| compound | space group | system | functional | remark | strain derivative of the defect formation energy, dE_f/dε, for biaxial tension in the (001) plane, q = -2, E$_F$ at the VBM [meV/%] | rate of change of the formation energy with uniaxial-stress tensile strain along [100], q = -2, Fermi energy at the valence band edge, lowest value over orientations [meV/%] | max ∂E$_{form}$/∂ε for [100] uniaxial stress, tension positive, maximum taken over orientations, charge state q = -2, ε$_F$ = VBM [meV/%] |
|---|---|---|---|---|---|---|---|
| β-Si$_3$N$_4$ | P6$_3$/m | phosphorus at the silicon position next to titanium at the silicon position (P$_\text{Si}$–Ti$_\text{Si}$), ground-state configuration in each charge state | DD-r2SCAN | the supercell may bias an open shell's anisotropy; not checked against measurements | -364 | -207 | -54 |